We ran RPBE on Sn diffusion in bulk Ru (remark: the same calculation in r2SCAN missed its lab check) and found that its migration barrier of the pair of substitutional Sn and a vacancy on Ru sites is 2.34 eV.